| Crystal | Case | Theory | Remark | Zr-O distance at the transition state (a bond that the reaction forms) [Å] | N-Ti distance at the transition state (a bond that the reaction forms) [Å] | Zr-N distance at the transition state (a bond that the reaction breaks) [Å] |
|---|---|---|---|---|---|---|
| bare anatase TiO2(101) | reaction Zr(NMe2)4 → Zr(NMe2)3* + NMe2* (dissociative adsorption), 1.16 nm² cell | r²SCAN+rVV10 | crowded by its periodic images; the saddle covers only a later part of the step | 2.05 | 1.99 | 2.83 |